Simulation summary

[r²SCAN] orthorhombic Zn₄Ga₃ (space group Immm, No. 71): volume per atom = 15.6 A^3/atom